- HfZr4Nb2N7 (hafnium zirconium niobium nitride) [Cm]: HSE mean density of states in a window of roughly ±0.4 eV centred on E_F 0.292 states/eV per atom
- RbBrCl2 [R-3m], Te substituting for Br, 1 in 12: r2SCAN+rVV10 net magnetic moment of the simulation cell (spin only) 1 Bohr magnetons, maximum local spin moment 0.414 Bohr magnetons
- InRhBr6 (indium rhodium bromide) [C2]: rev-vdW-DF2 electron effective mass m* 1.73 mₑ
- Mg-Ni-Zn compound MgNiZn11 [P-1], gallium-for-zinc substitution (Ga_Zn) (next to 10 Zn), 1 in 22: r2SCAN+rVV10 substitution energy 0.31 eV
- GaAl3P2As2 [P3m1], (11-20) surface, 7.9 Å film: HISS (remark: doubtful: it includes the strain energy of another functional's geometry) specific surface energy 0.84 J/m²
- ZrTiN (zirconium titanium nitride) [C2/m], (001) surface, 9.9 Å film: GGA-PBEsol specific surface energy 2.07 J/m²
- ScZrCoSi2 (scandium zirconium cobalt silicide) [C2/m], neutral zirconium vacancy defect (v_Zr), 30-atom cell, from the pure elements: r²SCAN formation energy E_f 4.11 eV
- CuSnBiSe3 (copper tin bismuth selenide) [P21/m]: r²SCAN calculated band gap 0.76 eV
- MgAl6HfN8 (magnesium aluminum hafnium nitride) [C2/m], indium-for-aluminum substitution (In_Al) (site 1 of 3), 1 in 12: GGA-PBEsol substitution energy 4.48 eV
- Ce-Hg compound CeHg3 [P63/mmc]: DFT-LDA mean density of states in a window of roughly ±0.2 eV centred on E_F 2.923 states/eV per atom, spin polarization near the Fermi level 67.55 %, maximum local spin moment 0.682 Bohr magnetons
- Nb5AsTe2 [Pm], far pair: vdW-DF mean density of states in a window of roughly ±0.4 eV centred on E_F 0.686 states/eV per atom
- Sn3WSe8 (tin tungsten selenide) [P-3m1]: HSE calculated band gap 0.00 eV
- Mg-Y-Pt compound Mg4YPt2 [P42/mnm], (001) surface, 11.1 Å film: vdW-DF (remark: doubtful) mean density of states in a window of roughly ±0.2 eV centred on E_F 0.508 states/eV per atom
- Pt-Cu-Ag compound Pt8Cu3Ag [P-4m2]: MACE-MPA-0 (machine-learned potential) largest normal-mode wavenumber at the simulation cell's Brillouin-zone center 270.8 cm^-1
- 24R-carborundum [R3m], palladium-for-silicon substitution (Pd_Si) (site 6 of 8), 12.5% Pd: GGA-PBEsol (remark: doubtful) net magnetic moment of the simulation cell (spin only) 0.270 Bohr magnetons, maximum local spin moment 0.070 Bohr magnetons
- Ru-Co-Ga compound RuCoGa2 [Fm-3m]: SevenNet-l3i5 (machine-learned potential) formation energy from the elements -0.31 eV atom⁻¹